Task: estimate the result of a mean-field microkinetic model on r²SCAN+rVV10//rev-vdW-DF2 (worse than guessing on published processes) for thermal-mode ALD Pt on Pt(111) (precursor: PtF6, co-reactant: (CH3)2NNH2) (doses: 10 Pa for 2 s then 100 Pa for 10 s, with 5 s purges) (remark: this model missed its lab check; no growth of Pt, with solid C favoured; that may be false, as this functional puts deposition too far uphill).
Answer: net growth per cycle of platinum at a deposition temperature of 200 °C 0.00 atoms/nm² and net growth per cycle of platinum at a deposition temperature of 300 °C 0.00 atoms/nm²